Computed values

Crystal	Symmetry	Case	Theory	Remark	Result
pair of neutral Na and Tc atoms in vacuum	-	lowest electronic state found, relative to the separate atoms	scalar-relativistic MP2	not checked against measurements	interaction energy at a separation of 1.3 Å 24.83 eV; interaction energy at a separation of 1.4 Å 16.52 eV; interaction energy at a separation of 1.5 Å 11.26 eV; interaction energy at a separation of 1.6 Å 7.958 eV; interaction energy at a separation of 1.8 Å 3.869 eV
bare copper(111)	-	reaction [C5H9O2]* + HfCp(NMe2)3 → NMe2* + [C5H9O2]Hf(C5H5)(NMe2)2* (HfCp(NMe2)3 = (cyclopentadienyl)tris(dimethylamido)hafnium) at a full inhibitor layer of pivalic acid (bound by tBuCOOH → C5H9O2* + ½ H2; 3.4 per nm²), 1.48 nm² cell, gas at 10 Pa	transition-state theory on r²SCAN+rVV10	not checked against measurements; a higher saddle may lie on the way; a surface atom is drawn up, over an unknown barrier; an unconfirmed saddle; with estimated vibrations	log10(net TOF / s⁻¹) at 150 °C, without competing reactions -22.9; log10(net TOF / s⁻¹) at 250 °C, without competing reactions -19.0; log10(net TOF / s⁻¹) at 350 °C, without competing reactions -16.4
amorphous In-Ga-Zn oxide (In:Ga:Zn = 3:1:2)	-	O atom (bonded to 3 Ga; 3.58 Å from the defect) at an O vacancy holding one H (charge -1; as H on metal; the missing O was bonded to 2 In and 2 Zn; nearest metals In at 1.3 Å, In at 1.7 Å, In at 2.8 Å, Zn at 3.8 Å and Ga at 3.8 Å)	LAK on r²SCAN geometries	such values missed their lab check; a learned potential made the glass; metals trap two of the electrons, and in HSE06 such forms are almost never as stable as charge +1	oxygen-17 quadrupolar coupling C_Q 5.53 MHz
carborundum (SiC)	P6$_{3}$mc	B on C's site at the Si core of the Frank partial of vacancy type, 4H polytype, Burgers vector 1/4[0001], line along ⟨11-20⟩, fault plane (0001), lowest core structure found, one defect per 12.3 Å of line	r2SCAN	this method missed its lab check in Si	defect–dislocation binding energy at E$_{F}$ = E$_{V}$ + 0.57 eV, positive for attraction 1.25 eV; defect–dislocation binding energy at E$_{F}$ = E$_{V}$ + 1.74 eV, positive for attraction 1.16 eV
indium and tantalum co-doped HfO$_{2}$, monoclinic P21/c polymorph, 6.25% and 6.25% of cation sites respectively	-	stress-free, one quasi-random Hf28In2Ta2O64 cell	r²SCAN+rVV10	-	direction-averaged clamped-strain static permittivity 17.8; lowest principal static dielectric constant at constant strain 14.5; intermediate principal clamped static permittivity ε^S 18.7; greatest principal value of the static relative permittivity tensor at zero strain change 20.2
Cl dopant at the O site of amorphous Ga-Zn-O with cation ratio Ga:Zn = 2:1	-	at an O site originally bonded to Ga at 1.84 Å, Ga at 1.88 Å, Zn at 1.96 Å	DD-PBE0	a learned potential made the glass; not checked against measurements; one site in one model; includes a lasting rearrangement of the glass	(+/-) CTL below the CBM 0.24 eV
single Zr atom on freestanding pristine monolayer 1H-MoTe$_{2}$	-	-	RPBE on r²SCAN+rVV10 geometries	not checked against measurements; the top is a crossing of two electronic states; assumes that the spin changes freely	penetration barrier through the sheet from the most stable site 3.38 eV
OH adlayer on the Mo(321) surface	-	1.11 nm² cell	optB88-vdW//rev-vdW-DF2	at best metastable in rev-vdW-DF2	E$_{f}$ per adsorbate at 16.2 nm⁻² (average, referenced to H$_{2}$O(g) and H$_{2}$(g)) -1.30 eV
α-Al2O3	R-3c	Hf on Al's site next to a vacancy of Al, in the lowest form on its migration path	HSE06	not checked against measurements	lowest principal value of the elastic dipole tensor for q = -2, E$_{F}$ = E$_{VBM}$ (positive = expansive) 16.9 eV; second-largest principal value of the elastic dipole tensor P$_{ij}$ at q = -2 with the Fermi level at the valence band edge (positive sign for expansion) 20.9 eV; maximum eigenvalue of the elastic dipole tensor P$_{ij}$ for q = -2 and E$_{F}$ = E$_{VBM}$ (positive = expansive) 31.2 eV
amorphous Ga-Zn oxide (Ga:Zn = 1:2)	-	Zn atom (bonded to 4 O; 2.65 Å from the defect) at interstitial H (charge -1; as a hydroxyl; nearest metals Ga at 2.3 Å, Zn at 2.3 Å, Zn at 2.4 Å, Zn at 2.6 Å and Zn at 2.7 Å)	LAK on r²SCAN geometries	such values missed their lab check; a learned potential made the glass; metals trap two of the electrons, and in HSE06 such forms are almost never as stable as charge +1; includes a lasting rearrangement of the glass	⁶⁷Zn NMR quadrupolar coupling parameter C_Q 24.3 MHz
gas-phase conversion of TaCl$_{5}$ to Ta(NH$_{2}$NH)Cl$_{4}$ via protonolysis by N$_{2}$H$_{4}$ with release of HCl	-	-	PBE0-D3(BJ)//ωB97X-D3(BJ)	the same calculation in ωB97M-V missed its lab check on activation energies	TS enthalpy at 298 K relative to separated reactants (singlet pathway, step 1 of 2) -15.3 kJ/mol
the gas-phase dissociative electron attachment e⁻ + MoEtCl3 → MoCl3 + C2H5⁻	-	-	B2GP-PLYP-D3(BJ)//ωB97X-D3(BJ)	not checked against measurements	thermochemical reaction threshold ΔE(0 K) 2.63 eV
gaseous WI2	-	name: tungsten diiodide	binary-encounter-Bethe (BEB) theory on Hartree-Fock orbitals with an ωB97M-V threshold	not checked against measurements; Hartree-Fock's electronic state may differ from DFT's	rate coefficient for ionization by electron impact (Maxwell–Boltzmann distribution, k_BT_e = 2 eV) 8.7e-16 m³/s; rate coefficient for ionization by electron impact (Maxwell–Boltzmann distribution, k_BT_e = 3 eV) 6.1e-15 m³/s; rate coefficient for ionization by electron impact (Maxwell–Boltzmann distribution, k_BT_e = 5 eV) 3.3e-14 m³/s; rate coefficient for ionization by electron impact (Maxwell–Boltzmann distribution, k_BT_e = 10 eV) 1.4e-13 m³/s
amorphous SiO$_{2}$ with 4.1 OH per 100 Å² of surface	-	reaction O-H* + Hf(MeCp)2Me(OMe) → O-Hf(MeCp)2(OMe)* + CH4 (Hf(MeCp)2Me(OMe) = methoxo(methyl)bis(methylcyclopentadienyl)hafnium) at a full inhibitor layer of trimethoxy(propyl)silane (bound by Si(nPr)(OMe)3 + H* → SiC5H13O2* + CH4O; 2.8 per nm²), less one molecule per cell,, 1.45 nm² cell	HSE06-D3(BJ)//r²SCAN+rVV10	not checked against measurements; an unconfirmed saddle; one patch of a glass that a learned potential made; the slab has a lower form	ΔE‡ relative to the separated reactants 0.38 eV; ΔE‡ (from the adsorbed state) 1.28 eV; E$_{TS}$(inhibited) − E$_{TS}$(uninhibited), each at its best site 1.18 eV
HNMe2 adsorbed on Si(100)-(2×1), with one NH2 and one H on each dimer, and every NH2 on the same side of the row	-	coverage 0.85 per nm², intact	r²SCAN+rVV10	-	shortest hydrogen bond donated by surface N-H groups, H···N distance 1.97 angstrom
amorphous InGaZnO4 of low density (4.75 g/cm³)	-	O atom (bonded to 1 In and 2 Zn; 3.38 Å from the defect) at interstitial H (charge -1; as a hydroxyl; nearest metals Zn at 2.4 Å, In at 2.7 Å, Ga at 3.0 Å, Zn at 3.4 Å and Zn at 4.0 Å)	LAK on r²SCAN geometries	such values missed their lab check; a learned potential made the glass; metals trap two of the electrons, and in HSE06 such forms are almost never as stable as charge +1; includes a lasting rearrangement of the glass	oxygen-17 quadrupolar coupling C_Q 4.48 MHz
Al-doped antipolar orthorhombic Pbca HfO$_{2}$ with 6.25% Al on the cation sites and 1.56% charge-compensating O vacancies on the O sites	-	clamped to the polar phase's (001) plane at +2% biaxial strain, in its own lowest orientation, one quasi-random Hf30Al2O63 cell	HSE06 on r²SCAN+rVV10 geometries	not checked against measurements	HOMO energy relative to the polar Pca2_1 film, anion-aligned 0.04 eV; conduction band minimum relative to that of the polar Pca21 film (aligned at the anions) 0.14 eV
abstraction reaction InCl$_{3}$ + SiH$_{3}$ → InCl$_{2}$ + SiH$_{3}$Cl in the gas phase	-	-	ωB97M-V//ωB97X-D3(BJ)	-	enthalpy of reaction at 298 K -101.3 kJ/mol; reaction free energy ΔG at 100 °C and 1 bar -105.0 kJ/mol; reaction free energy ΔG at 200 °C and 1 bar -106.1 kJ/mol; reaction free energy ΔG at 300 °C and 1 bar -107.2 kJ/mol; reaction free energy ΔG at 400 °C and 1 bar -108.3 kJ/mol
calcium monosilicide (CaSi)	Cmcm	missing Si atom (VSi)	PBEsol	the same calculation in r2SCAN missed its lab check on diffusion in compounds	E$_{f}$,eff (300 °C, stoichiometric composition) 1.58 eV
cyclo[C(CH2CH3)(SiI2)CHCHCHCH] adsorbed on Ru/Si-terminated CsCl-type RuSi(110)	-	-	rev-vdW-DF2	-	q$_{ads}$ (Bader) 0.09 e; Δφ on adsorption at 1.7 nm² per adsorbate -0.66 eV; harmonic ν$_{max}$ of the adsorbate 3127 1/cm
gaseous AsH2(OtBu)⁻	-	doublet, anion of: (tert-butoxy)arsine	ωB97X-D3(BJ)	the ion is at best metastable	arsenic–hydrogen distance (centre to ligand) 1.519 angstrom; R_As–O 2.392 angstrom; ∠H–As–H 94 °; narrowest H–As–O angle 79 °; largest hydrogen–arsenic–oxygen bond angle 87 °
amorphous Ta$_{2}$O$_{5}$ with 4.7 OH per 100 Å² of surface	-	reaction O-H* + Hf(NMe2)4 → O-Hf(NMe2)3* + HNMe2 (Hf(NMe2)4 = tetrakis(dimethylamido)hafnium) at a full inhibitor layer of acetylacetone (enol) (bound by Hacac + OH* → C5H7O2* + H2O; 3.1 per nm²), 1.27 nm² cell	r²SCAN+rVV10	not checked against measurements; from a constrained structure, not a true saddle; one patch of a glass that a learned potential made; the slab has a lower form	ΔE‡ relative to the separated reactants -0.54 eV; ΔE‡ (from the adsorbed state) 0.31 eV
amorphous Ga-Zn oxide (Ga:Zn = 1:1)	-	Ga atom (bonded to 5 O; to 4 O without the defect; 3.78 Å from the defect) at an O vacancy (charge 0; the missing O was bonded to 1 Ga and 3 Zn; nearest metals Zn at 1.5 Å, Ga at 1.7 Å, Zn at 1.8 Å, Zn at 2.5 Å and Ga at 3.3 Å)	HSE06 on r²SCAN geometries	such values missed their lab check; a learned potential made the glass	⁷¹Ga QCC (C_Q) -27.4 MHz
gas-phase EI fragmentation pathway SnCl$_{2}$(C$_{2}$H$_{4}$) + e⁻ → SnCl(C$_{2}$H$_{4}$) + Cl⁺ + 2e⁻	-	-	CCSD(T)//ωB97X-D3(BJ)	not checked against measurements	thermochemical reaction threshold ΔE(0 K) 16.66 eV